DFT results

Within DFT (r2SCAN), LiRbNa2Se2 [P4mm, No. 99] is found to have a hole effective mass m_h* harmonically averaged over directions of 0.833 mₑ.